Computed values

According to r2SCAN meta-GGA, Bi solute at the Σ17 (530)[001] symmetrical tilt GB in bcc Mo (1 solute atom per 0.87 nm²) (remark: not checked against measurements) has an E_seg^FS (substitutional site in bulk Mo → as-cleaved surface site, negative = bound) of -3.71 eV.